{"formula": "HCOOH(a) → HCO(a) + OH(a) on Ru(0001) precovered with 2.9 × 10¹⁴ CH₂CHCH₂/cm²", "case": "periodic surface cell of 1.02 square nanometres", "xc": "RPBE//rev-vdW-DF2", "intrinsic activation energy of the surface step, from the adsorbed reactant [eV]": 0.44, "ΔΔE_TS (covered − clean, each vs. gas phase) [eV]": 0.10}
{"formula": "WF₆ adsorbed on the clean β-Si₃N₄(101̄0) surface", "case": "not dissociated, surface concentration 0.76E14 cm-2", "xc": "r2SCAN+rVV10", "remark": "the gap nearly closes, so it's sensitive to the cell and method; at best metastable, as a reacted form is lower in r2SCAN+rVV10; a bond of the surface opens", "nonlocal dispersion contribution to the adsorption energy [eV]": -0.24}
{"formula": "monolayer of MoS2", "case": "one impact of a neutral 25 eV Ne atom, incident along the normal, on a line that passes 1.44 Å from S at the top and 1.89 Å from S at the top, slab at 0 K", "xc": "PBEsol molecular dynamics", "remark": "not checked against measurements; one trajectory, not a mean", "largest energy transferred to a single slab atom [eV]": 2.29}
{"formula": "C", "sg": "Fd-3m", "case": "Ge on C's site next to S on C's site, charge -1, spin 1/2, about Cs symmetry, nucleus: Ge with 3 C at 1.77 to 1.78 Å and 1 S at 1.98 Å, part of the defect, 2.71 Å from the atom with the most spin", "xc": "PBEsol on HSE06 geometries", "⁷³Ge NQCC (eQV_zz/h) [MHz]": -16.5, "local spin population from Voronoi analysis [electrons]": 0.008}
{"formula": "diffusion of the pair of substitutional F and a vacancy on N sites in bulk rock-salt TiN", "xc": "r2SCAN", "remark": "not checked against measurements", "barrier to migration [eV]": 2.93}
{"formula": "MgF₂(110) facet", "case": "ligand transfer F* + HBr → Br* + HF, which hands Br to a top Mg atom (originally bonded to 5 F), in-plane supercell area: 1.58 nm2", "xc": "rev-vdW-DF2//r2SCAN+rVV10", "remark": "not checked against measurements; the ligand ends on another atom", "ΔEr from isolated reactants to desorbed products [eV]": 0.48}
{"formula": "protolytic elimination of HF from TaF₄I + HI to form TaF₃I₂ in the gas phase", "xc": "ωB97X-D3(BJ)", "reaction entropy change ΔS at 298 K and a pressure of 1 bar [J/(mol K)]": -6.3, "zero-point energy correction to the reaction enthalpy [kJ mol⁻¹]": 6.0}
{"formula": "ZnO", "case": "In_Zn-Na_Zn complex, charge 0, atom: Na with 4 O at 2.15 to 2.21 Å, part of the defect", "xc": "HSE06 ΔSCF on r2SCAN geometries", "remark": "such values missed their lab check, which had only other elements", "Na 1s BE shift referenced to the sodium-on-zinc defect with charge -1 [eV]": 0.46}
{"formula": "diffusion of hydrogen along the Σ3 (112)[11̄0] symmetrical tilt grain boundary in body-centered cubic molybdenum", "xc": "r2SCAN", "remark": "this method missed its lab check", "energy penalty for substitutional occupancy by H relative to its most stable state there [eV]": 2.21, "relative energy of interstitial H, referenced to the most stable H state there [eV]": 0.00}
{"formula": "gaseous SBr", "case": "name: sulfur monobromide", "xc": "binary-encounter-Bethe (BEB) theory on G0W0 levels//ωB97X-D3(BJ)", "remark": "not checked against measurements", "E(σ_max) for electron-impact ionization [eV]": 60}
{"formula": "IrSi", "sg": "Pnma", "case": "S trapped at a vacancy of Ir", "xc": "PBEsol on rescaled r2SCAN geometries", "remark": "not checked against measurements", "log₁₀(N_vac/N_host) for a trapped S fraction of 0.5 at T = 100 °C": -34.0, "log₁₀(N_vac/N_host) for a trapped S fraction of 0.5 at T = 400 °C": -19.2, "log₁₀(N_vac/N_host) for a trapped S fraction of 0.5 at T = 800 °C": -12.3}
{"formula": "aqueous Si(OH)₂F-OSiH₃ + HF reaction (Si–O cleavage, SiO₂ cluster model)", "case": "6 added explicit waters, c(etchant) = 1 mol/L, along the associative path", "xc": "r2SCAN-D4/SMD//B3LYP-D4", "remark": "this method missed its lab check", "ΔGRC relative to isolated reactants (T = 25 °C) [kJ mol⁻¹]": 5.3, "relative Gibbs energy of TS1 (Si-F formation, 25 °C, separated reactants taken as zero) [kJ mol⁻¹]": 27.9, "free-energy difference at 25 °C (first intermediate, an adduct, minus separated reactants) [kJ mol⁻¹]": 7.8, "ΔG(separated reactants → TS2) at 25 °C (H transfer) [kJ mol⁻¹]": 28.7, "relative free energy at 25 °C of the adduct formed as the second intermediate, with the sum of the isolated reactants set to zero [kJ mol⁻¹]": 26.8, "Gibbs free energy of TS3 (Si-O bond cleavage) relative to the separated reactants at 25 °C [kJ mol⁻¹]": 32.4}
{"formula": "rearranged form of amorphous SiO2 with OH, then modified (added HCl: 1.4 per nm²)", "case": "recoil ejection of SiCl(OH) from the surface, kick along the outward normal to the group SiCl(OH) as a whole, which has 2 Si-O bonds to the surface and whose Si lies 2.65 Å below the highest atom, 1.45 nm² cell at 0 K", "xc": "r2SCAN+rVV10 on r2SCAN geometries", "remark": "not checked against measurements; a learned potential made the glass", "frozen-geometry removal energy E_rem of neutral SiCl(OH) [eV]": 11.42}
{"formula": "fcc Cu (perfect crystal)", "case": "0 K tensile loading normal to (1̄1̄5), laterally clamped and unsheared, slip excluded by the minimal cell, tension-positive convention", "xc": "PBEsol", "normal stress σn (ε = 18%) [GPa]": 22.4, "normal stress σn (ε = 21%) [GPa]": 23.8, "normal stress σn (ε = 24%) [GPa]": 24.7, "normal stress σn (ε = 27%) [GPa]": 25.2, "normal stress σn (ε = 30%) [GPa]": 25.5, "normal stress σn (ε = 33%) [GPa]": 25.6}
{"formula": "monoclinic HfO2", "sg": "P21/c", "case": "In on Hf's site next to S on O's site, charge 0, spin 1/2, on the O site with 3 Hf at a mean 2.08 Å, about C1 symmetry, nucleus: Hf with 7 O at 2.07 to 2.24 Å and 1 S at 2.82 Å, 2.82 Å from the atom with the most spin", "xc": "HSE06", "remark": "this charge is never the stable one; the isotropic part lacks core polarization", "isotropic hyperfine coupling constant of ¹⁷⁷Hf [MHz]": -12.6, "dipolar ¹⁷⁷Hf hyperfine coupling constant T (A∥ = a_iso + 2T) [MHz]": 0.38}
{"formula": "amorphous In-Ga oxide (In:Ga = 1:5)", "case": "O atom (bonded to 3 Ga; 3.12 Å from the defect) at an O vacancy (charge 0; the missing O was bonded to 3 Ga; nearest metals Ga at 1.5 Å, Ga at 1.6 Å, Ga at 2.1 Å, Ga at 3.3 Å and Ga at 3.4 Å)", "xc": "LAK on r2SCAN geometries", "remark": "such values missed their lab check; a learned potential made the glass", "¹⁷O quadrupolar coupling constant C_Q [MHz]": 5.31}
{"formula": "Ta₂AlC", "sg": "P6₃/mmc, No. 194", "case": "added In atom, Al-site kick-out, with the displaced Al kept in the cell", "xc": "r2SCAN", "magnetic moment on the In atom [Bohr magnetons]": 0, "relaxation volume [Å3]": 17.3, "shortest indium-tantalum distance [angstrom]": 2.88, "shortest indium-aluminum distance [angstrom]": 3.05}
{"formula": "Mo₅Si₃", "sg": "I4/mcm, No. 140", "case": "W₅Si₃ structure, sheared on the (010) plane in the [001] direction, all other stresses zero", "xc": "r2SCAN", "relative change in shear-plane spacing at 1.4% shear strain [%]": 0.0, "relative change in shear-plane spacing at 3.5% shear strain [%]": 0.0, "relative change in shear-plane spacing at 7% shear strain [%]": 0.2, "relative change in shear-plane spacing at 10.5% shear strain [%]": 0.4, "relative change in shear-plane spacing at 14% shear strain [%]": 0.6, "relative change in shear-plane spacing at 17.5% shear strain [%]": 0.8}
{"formula": "gaseous SnHF2", "case": "name: difluorohydridotin", "xc": "G0W0@ωB97X-D3(BJ)//ωB97X-D3(BJ)", "remark": "not checked against measurements", "binding energy of occupied level 7, counted from the highest, with levels of like energy grouped [eV]": 15.0, "binding energy of occupied level 8, counted from the highest, with levels of like energy grouped [eV]": 15.2, "binding energy of occupied level 9, counted from the highest, with levels of like energy grouped [eV]": 15.4, "binding energy of occupied level 10, counted from the highest, with levels of like energy grouped [eV]": 17.6, "binding energy of occupied level 11, counted from the highest, with levels of like energy grouped [eV]": 18.1, "binding energy of occupied level 12, counted from the highest, with levels of like energy grouped [eV]": 35.4}
{"formula": "rutile SnO2", "sg": "P42/mnm", "case": "N on O's site next to Ta on Sn's site, in its lowest form at each charge", "xc": "r2SCAN", "remark": "the pair may not be bound; the supercell may bias an open shell's anisotropy; not checked against measurements", "dE_f/dε_∥ ((001) biaxial strain, tension positive, charge state +1, EF = E_VBM) [meV/%]": -41, "formation energy strain slope, uniaxial tension ∥ [100], q = +1, EF − E_VBM = 0 [meV/%]": -8}
{"formula": "outward H transport at the C49-TiSi₂(021) surface terminated by Si", "case": "axes a < c < b, the most weakly bound atom of an adsorbed layer of 9.8 H atoms/nm² (8 per cell), with the others left on the surface, from its most stable site 2.37 to 4.73 Å deep to that up to 2.37 Å deep", "xc": "RPBE on rescaled rev-vdW-DF2 geometries", "remark": "not checked against measurements; the real surface would probably be partly covered by its own adatoms; metastable, as a structure with another adatom moved lies lower; a lower minimum on the inner side makes the barrier from there higher; the saddle leads to a state with another adatom moved", "overall activation barrier Ea (not ZPE-corrected) [eV]": 0.02}
{"formula": "V₂N", "sg": "P3̄1m, No. 162", "case": "dissolved Si, chemical-potential range limited by precipitation of the pure elements or by vacancies forming spontaneously, without other compounds as competing phases", "xc": "RPBE on r2SCAN geometries", "remark": "not checked against measurements", "equilibrium interstitial diffusion activation energy Q in the V-rich limit, measured from its lowest-energy site [eV]": 3.70, "equilibrium interstitial diffusion activation energy Q in the N-rich limit, measured from its lowest-energy site [eV]": 4.74}
{"formula": "amorphous indium gallium zinc oxide with an atomic ratio of In:Ga:Zn = 2:3:1", "case": "In atom (bonded to 6 O; 2.61 Å from the defect) at interstitial H (charge -1; as a hydroxyl; nearest metals Ga at 2.5 Å, In at 2.6 Å, In at 2.7 Å, In at 3.0 Å and In at 3.2 Å)", "xc": "HSE06 on r2SCAN geometries", "remark": "such values missed their lab check, which had only other elements; a learned potential made the glass; it may ionize in a larger cell; metals trap two of the electrons, and in HSE06 such forms are almost never as stable as charge +1", "¹¹⁵In quadrupolar coupling constant C_Q [MHz]": -117}
{"formula": "Ge(100)(2×1)-Cl (one Cl atop each dimer atom) with 1.6 F per nm² substituted for Cl", "case": "removal of one surface atom as GeF2(g), in-plane supercell area: 1.28 nm2", "xc": "rev-vdW-DF2//r2SCAN+rVV10", "remark": "not checked against measurements; an upper bound", "removal energy at the easiest site found, with any ligands taken from the surface [eV]": 1.62}
{"formula": "Y-W co-doped Pbcn HfO₂ (6.25 cat.% Y, 3.12 cat.% W)", "case": "fully relaxed, single Hf₂₉Y₂WO₆₄ SQS", "xc": "r2SCAN+rVV10", "cell volume normalized per cation site [Å3]": 36.71}
{"formula": "CuCl(110) facet", "case": "reaction Cu(PMe3)2* + Cl* → Cu vacancy + CuCl(PMe3)2(g) at a top Cu atom (originally bonded to 3 Cl), in-plane supercell area: 1.60 nm2", "xc": "RPBE//r2SCAN+rVV10", "remark": "not checked against measurements; a state may be metastable; the whole slab distorted, so it may not be the real surface", "E_des(etch product) [eV]": -0.11}
{"formula": "NbN", "sg": "P6̄m2, No. 187", "case": "Tiᵢ diffusion", "xc": "r2SCAN", "Bader charge on Ti at the saddle point [e]": 0.99, "local magnetic moment on Ti in the transition state [Bohr magnetons]": 0.13, "relaxation volume at the saddle point [Å3]": 22.0, "nearest titanium-nitrogen distance at the transition state [angstrom]": 1.89, "nearest titanium-niobium distance at the transition state [angstrom]": 2.08}
{"formula": "amorphous In-Ga-Zn oxide (In:Ga:Zn = 1:3:6)", "case": "O atom (bonded to 4 Zn; to 5 Zn without the defect; 1.67 Å from the defect) at an O vacancy (charge +2; the missing O was bonded to 1 In and 3 Zn; nearest metals Zn at 2.0 Å, Zn at 2.0 Å, In at 2.4 Å, Zn at 2.5 Å and Zn at 2.9 Å)", "xc": "r2SCAN", "remark": "such values missed their lab check; a learned potential made the glass", "¹⁷O quadrupolar coupling constant C_Q [MHz]": -2.51, "quadrupole asymmetry parameter η": 0.36}
{"formula": "amorphous GaZnO_x (Ga/Zn = 1/2)", "case": "Ga atom (bonded to 4 O; 3.60 Å from the defect) (the lower in coupling of 2 such) at an O vacancy holding one H (charge +1; as H on metal; the missing O was bonded to 1 Ga and 3 Zn; nearest metals Ga at 1.8 Å, Zn at 2.3 Å, Zn at 2.4 Å, Zn at 2.5 Å and Zn at 3.6 Å)", "xc": "LAK on r2SCAN geometries", "remark": "such values missed their lab check; a learned potential made the glass; the sign means little, as η is near 1", "gallium-71 quadrupolar coupling C_Q [MHz]": -9.6}
{"formula": "alpha-Ga₂O₃", "case": "point defect W_Ga, +3 charge state, 1 × 10²⁰ defects per cm³, excluding scattering by free carriers, isotropic average", "xc": "r2SCAN + T-matrix and Boltzmann transport", "remark": "this method missed its lab check on dopants that give free carriers; the defect's scattering is probably a little low", "kL (T = 300 K, boundary scattering length 20 nm) [W m-1 K-1]": 4.97, "kL (T = 300 K, boundary scattering length 100 nm) [W m-1 K-1]": 7.08, "kL (T = 300 K, boundary scattering length 1000 nm) [W m-1 K-1]": 10.1}
{"formula": "reactant complex of the gas-phase reaction HfCp2Cl2 + cyclo[OSiH2OSiH2] → Hf(OSiH2OSiH2(cyclo[CHCHCHCHCH]))CpCl2", "case": "singlet; second reactant: a molecular model of a siloxane ring of two Si; surface modeled: silica", "xc": "ωB97X-D3(BJ)", "Hf-C internuclear distance for the bond broken in going from reactants to products [angstrom]": 2.49, "MBO(Hf–C) for the bond broken during the reaction": 1.89, "Si-O internuclear distance for the bond broken in going from reactants to products [angstrom]": 1.72, "MBO(Si–O) for the bond broken during the reaction": 0.82, "Hf–O distance (bond formed in the reaction) [angstrom]": 2.18, "Mayer bond index of the Hf-O bond that the reaction creates": 0.39}
{"formula": "F-43m AlSb containing 2.7×10²⁰ cm⁻³ of C_Al defects (1.56% of Al sites)", "case": "neutral dopant repeated periodically, cell clamped at the dopant-free r2SCAN+rVV10 lattice, SO coupling ignored", "xc": "r2SCAN", "remark": "not checked against measurements; one dopant per cell can't show mixed charge states", "number of mobile carriers per dopant in the bands of the host": 0.00}